DFT results

[PET-OMat-S (machine-learned potential)] orthorhombic ordered Sr₀.₅Ca₀.₅RuP (Imma, no. 74): highest Γ-point phonon frequency of the simulation cell = 366.9 1/cm
[DFT-r2SCAN] trigonal BaTaNbF₆ (P312, no. 149): highest Γ-point phonon frequency of the simulation cell = 510.2 1/cm, excess enthalpy over a mechanical mixture of P3̄1m BaTa₂F₆ and P3̄1m BaNb₂F₆ = -2.578 meV atom⁻¹
[DFT-r2SCAN] In2SiGeO7 (P21): highest Γ-point phonon frequency of the simulation cell = 1140 1/cm
[SevenNet-0 (machine-learned potential)] tetragonal MgTi₂CSn (P4/mmm, no. 123): highest Γ-point phonon frequency of the simulation cell = 535.9 1/cm